Calculated properties

bare Ru(0001), surface Ru atom (bonded to 9 Ru, and to N and Si of the adsorbate; level with the adsorbate-free surface's top heavy atom) beside reacted trisilylamine (split into H6NSi3 (on Ru) and 3 × H (on Ru)), coverage 0.99 per nm²
functional: PBEsol ΔSCF on r2SCAN+rVV10 geometries
remark: its lab check passed, but had no case like this; other products may be lower
Fermi-referenced Ru 3d5/2 XPS binding energy calibrated to a single measured peak: 279.93 eV
Ru 3d5/2 BE shift from the substrate signal: -0.07 eV

indium arsenide InAs, substitutional Si impurity at the As site, charge state -1, free-carrier scattering neglected, defect concentration 1 × 10²⁰ cm⁻³
functional: r2SCAN + T-matrix and Boltzmann transport
remark: this method missed its lab check on dopants that give free carriers; the defect's scattering is probably a little low; the host's gap nearly or wholly closes in this functional
relative lowering of the 300 K lattice thermal conductivity: 14 %
increase in thermal resistivity at 300 K: 6.9 m K/kW

gallium nitride GaN, Co interstitial, charge +2, spin 3/2, about C3v symmetry, nucleus: Ga with 4 N at 1.93 to 2.00 Å, 4.03 Å from the atom with the most spin, mean of 3 alike
functional: r2SCAN on HSE06 geometries
⁶⁹Ga quadrupole coupling constant: 19.8 MHz
spin density integrated over the atom's Voronoi cell: 0.016 electrons

amorphous Si₄O₅N₂ network, reaction Si-N + HF → Si-F + H-N of one molecule with one Si-N bond, attack at Si bearing 2 O and 2 N, one 1.73 Å bond chosen as representative, leaving N attached to 3 Si with its other bonds 131° and 131° from it
functional: r2SCAN+rVV10
remark: not checked against measurements; a learned potential made the glass
relative energy ΔE of the reactant complex (free gas + empty glass = 0): -0.54 eV

wurtzite-type AlN with beryllium substituted on 25% and silicon on 25% of the cation sites, fully relaxed, single Al₂₄Be₁₂Si₁₂N₄₈ SQS, single domain
functional: r2SCAN+rVV10
remark: not checked against measurements
C11: 413 GPa
C12: 125 GPa
C13: 101 GPa
C33: 414 GPa
C44: 130 GPa

[Cu(C₃H₂O₄)(OH)]2− in water, T-shaped, singlet, ligand bound by 2 carboxyl O; ligand, in any protonation state: malonate
functional: ωB97M-V/SMD//B3LYP-D4 with no outer waters
HOMO level: -8.012 eV
LUMO eigenvalue (state may have diffuse character): 0.911 eV
continuum-model energy of solvation: -825.9 kJ/mol
magnitude of the dipole moment with the center of mass as origin: 7.63 D

bcc Mo(110) / 7.5 N atoms per nm² / CsCl-type NiAl(110) junction, stacking from bottom to top, 9:6 coincidence cell, strain ≤ 2.5%, close-packed rows rotated by 16° from one crystal to the next
functional: LAK + Landauer transport
remark: the same calculation in r2SCAN missed its lab check on sharp joins of pure metals; an idealized interface; a lower structure may exist
ASR (area-specific resistance): 1.63 fΩ m²
average reflection probability R for electrons incident from the lower Mo side: 63.9 %
mean interface reflection probability for electrons from the upper NiAl: 63.1 %
Landauer conductance per unit area: 0.3888 ×10¹⁵ S/m²

Mo(110) with its terrace covered by 8.0 F per nm², etch step *MoF3 + *F → MoF4(g) (the Mo is an adatom, and takes F from the terrace), surface unit cell of 1.12 nm²
functional: rev-vdW-DF2//r2SCAN+rVV10
remark: not checked against measurements; the open-shell product is less sure
ΔE_rxn (to separated products): 3.43 eV
desorption energy of the product molecule: 3.70 eV

NH₂ on bare θ-phase TaN(0001) terminating in Ta, 1.12 intact molecules per nm²
functional: r2SCAN+rVV10
remark: this method missed its lab check; the program warned about an electronic state; the surface is metastable, as it has a lower form; at best metastable, as a reacted form is lower in r2SCAN+rVV10
adsorbate binding energy Eb (more negative = stronger binding): -4.59 eV

WNiP (space group P-62m), r2SCAN structure
functional: LAK + Boltzmann transport with a constant mean free path
remark: the same calculation in r2SCAN missed its lab check
low-field ordinary Hall constant at 295 K for a field applied along the a direction (positive if hole-like): -4.45 ×10⁻¹⁰ m³/C
weak-field ordinary Hall constant at 295 K for a c-axis field (positive if hole-like): -4.31 ×10⁻¹⁰ m³/C
directional mean of the ordinary Hall coefficient for ωcτ ≪ 1 at 295 K (RH < 0 for electrons): -4.41 ×10⁻¹⁰ m³/C

step in which adsorbed CH₂CH and adsorbed O react to give adsorbed CH₂C and adsorbed OH on Rh(111)
functional: optB88-vdW//rev-vdW-DF2
remark: not checked against measurements
ΔE_rxn (species adsorbed separately): -0.18 eV

molybdenum silicide MoSi₂ (space group #139), C11b, compression ∥ [110], all other σij = 0
functional: r2SCAN meta-GGA
transverse strain perpendicular to the loading direction and to [001] at 12% compressive strain: 1.5 %
transverse strain perpendicular to the loading direction and to [001] at 14% compressive strain: 1.9 %

gas-phase ion-pair formation e⁻ + MeCHO → HCO⁺ + CH3⁻ + e⁻, parent molecule: acetaldehyde
functional: B2GP-PLYP-D3(BJ)//ωB97X-D3(BJ)
remark: not checked against measurements
0 K thermochemical limit for the reaction: 11.71 eV

amorphous ZrO2 between TiN(001) electrodes with 5.2 more O per nm², mean line of the regular N atoms inside the electrode in a stack
functional: r2SCAN ΔSCF
remark: one small model of the interface
XPS binding energy of N 1s with respect to the Fermi level, calibrated to a single experimental line: 397.28 eV

V_O with 2 added H near the a-HfO₂/a-InGaZnO₄ interface, distance from interface 1 into the amorphous HfO₂: 5.7 Å
functional: TASK
remark: one site in one model; shallow levels aren't counted; the passivant doesn't stay bonded at the defect; includes a wider rearrangement of the stack
q for E_VBM ≤ EF ≤ E_CBM in a-InGaZnO₄: 4 e

α-cristobalite SiO2(101) with 4.9 single silanols per nm², reaction O-HfCl3* + NH3 → O-HfCl2(NH2)* + HCl (co-reactant's ligand exchange; following O-H* + HfCl4 → O-HfCl3* + HCl; the grafted Hf is bonded to one O and one OH of the surface), 1.63 nm² cell
functional: ωB97M-V//r2SCAN+rVV10
remark: r2SCAN+rVV10 missed its lab check on barriers; the saddle may be that of another motion
activation barrier from the adsorbed state: 1.91 eV
TS energy vs. separated reactants: 0.66 eV
reverse reaction barrier relative to the adsorbed product state: 0.06 eV
energetic span of the reaction path, desorption included (largest rise from any state to a later one): 2.14 eV